DFT results

According to r2SCANh, Ge2BiSbTeSe4 (Cm, monoclinic) (remark: doubtful: it includes the strain energy of another functional's geometry) has a Ge2BiSbTe5–Ge2BiSbSe5 mixing energy (Cm endmembers as reference) of 1.802 meV per atom.